Task: estimate the r²SCAN result for CaMgP2O7 in No. 5 (remark: without LO-TO splitting).
Answer: top optical phonon 1133 cm⁻¹

Q: What does r2SCAN, of the electrons alone give for Rb2ZrSe3 in Cmcm?
A: The refractive index is 2.139 and the birefringence is 0.475.

Task: estimate the r²SCAN result for Ac3ScO6 in P21/c.
Answer: energy of formation -3.6 eV per atom

Task: estimate the r²SCAN result for MgScS2 in No. 166.
Answer: least plasma energy over polarisations 2.68 eV, share of sunlight that a flat surface absorbs 62 %, plasmonic quality −ε1/ε2 at 633 nm 0.00, reflectance at 633 nm 16 %, transmittance of daylight through a film 10 nm thick 88 % and contrast of the reflectance between polarisations at 633 nm 4 points

Task: estimate the r²SCAN result for ZnCN2 in C2/c.
Answer: energy of formation -0.1 eV per atom

Task: estimate the r²SCAN result for double perovskite La2MgSnO6.
Answer: computed least direct gap 5.05 eV

Q: What does r²SCAN give for KBeB3N4 in P1?
A: The volume is 14 Å³ per atom.

Q: What does r2SCAN+rVV10 give for CsGeBr3 in No. 99?
A: The volume is 34 Å³ per atom.